r2SCAN+rVV10 run on Ta2MnAl3 (space group P63/mmc) finished: magnetic moment = 0.00 μB/atom
r2SCAN+rVV10 run on Cs5Bi4 (space group C2/m) finished: magnetic moment = 0.00 μB/atom
r2SCAN meta-GGA run on Y5S2 (space group C2/c) finished: magnetic moment = 0.00 μB/atom
r2SCAN meta-GGA run on Ca4Ta2O9 (space group P-3c1) finished: magnetic moment = 0.00 μB/atom
r2SCAN+rVV10 run on Ru2Ge3 (space group P-4c2) finished: magnetic moment = 0.00 μB/atom
r2SCAN meta-GGA run on Hf2CoAs (space group P21/m) finished: magnetic moment = 0.00 μB/atom
r2SCAN+rVV10 run on ordered Cd0.125Zn0.875Se (space group F-43m) finished: magnetic moment = 0.00 μB/atom
PBE0 run on NaSrHf7O16 (space group P1) (remark: the magnetic order is undecided) finished: magnetic moment = 0.04 μB/atom
r2SCAN meta-GGA run on CaMgO2 (space group R-3m) finished: magnetic moment = 0.00 μB/atom
r2SCAN+rVV10 run on Hg3Cd8RuSe12 (space group P1) finished: magnetic moment = 0.00 μB/atom
r2SCAN meta-GGA run on NiOsSb4 (space group P21) finished: magnetic moment = 0.00 μB/atom
r2SCAN meta-GGA run on Bi3AsS3 (space group P21/m) finished: magnetic moment = 0.00 μB/atom
r2SCAN meta-GGA run on double perovskite La2MgPtO6 finished: magnetic moment = 0.00 μB/atom
r2SCAN+rVV10 run on Sc4Mg3 (space group I4/mmm) (remark: the magnetic order is undecided) finished: magnetic moment = 0.07 μB/atom
r2SCAN meta-GGA run on Cu2GaAlSe4 (space group I-4) finished: magnetic moment = 0.00 μB/atom
r2SCAN meta-GGA run on Fe53Rh (space group R32) finished: magnetic moment = 2.73 μB/atom
r2SCAN meta-GGA run on Ti5Ga4 (space group P63/mcm) (remark: the magnetic order is undecided) finished: magnetic moment = 0.27 μB/atom
r2SCAN+rVV10 run on Rb2AgErCl6 (space group Fm-3m) (remark: 4f moments left out) finished: magnetic moment = 0.00 μB/atom
r2SCAN meta-GGA run on Zr3Ni6Al2 (space group Im-3m) finished: magnetic moment = 0.00 μB/atom
r2SCAN meta-GGA run on LiMoO2(PO4) (space group Pna21) finished: magnetic moment = 0.00 μB/atom
r2SCAN+rVV10 run on Y4N3 (space group R-3m) finished: magnetic moment = 0.00 μB/atom
r2SCAN meta-GGA run on Nb4Ga2C (space group F-43m) finished: magnetic moment = 0.00 μB/atom
r2SCAN meta-GGA run on CaCo2Ge2 (space group I4/mmm) (remark: the magnetic order is undecided) finished: magnetic moment = 0.00 μB/atom
GGA-PBEsol run on Ti7VN8 (space group Fm-3m) finished: magnetic moment = 0.00 μB/atom